Calculated properties

hexagonal Sn2Sc6Si (10-10) surface (space group #189), thickness t = 19.9 Å | HSE06 (remark: doubtful: it includes the strain energy of another functional's geometry) | surface energy per unit area: 1.38 J m-2
rhombohedral In2Sc3Y2N7 (space group #160), lutetium-on-scandium substitution (Lu_Sc) (site 3 of 3), 1 out of 9 | r2SCAN | lattice parameter along the a axis: 3.321 Å | c-axis length: 56.04 Å | average distance from the dopant site to its 6 nearest neighbors: 2.337 Å | relative change in mean atomic volume: 0.728 %
rhombohedral WVNb2C3 (space group #160) | PBEsol | density of electronic states g(E) within roughly 0.4 eV on either side of the Fermi level: 0.410 states/eV per atom
tetragonal ZnAgAuPt (110) surface (space group #99), thickness t = 4.1 Å | PBEsol (remark: doubtful) | density of electronic states g(E) within roughly 0.2 eV on either side of the Fermi level: 0.539 states/eV per atom